Simulation summary

Compound & Space group & System & Functional & Remark & Result \\
\hline
zinc-blende ZnS & F-43m & S on Zn's site, charge 0, atom: Zn with 4 S at 2.25 to 2.37 Å, 4.5 Å from the defect & HSE06 ΔSCF on r²SCAN geometries & such values missed their lab check, which had only other elements & core-level Zn 2p binding-energy shift (relative to the perfect crystal) -0.32 eV \\
gaseous GaF3(CO) & - & name: carbonyltrifluorogallium & binary-encounter-Bethe (BEB) theory on G0W0 levels//ωB97X-D3(BJ) & not checked against measurements & electron-impact ionization rate coefficient (Maxwellian electrons, kT = 2 eV) 2.5e-17 m³/s; electron-impact ionization rate coefficient (Maxwellian electrons, kT = 3 eV) 4.2e-16 m³/s; electron-impact ionization rate coefficient (Maxwellian electrons, kT = 5 eV) 4.7e-15 m³/s; electron-impact ionization rate coefficient (Maxwellian electrons, kT = 10 eV) 3.7e-14 m³/s \\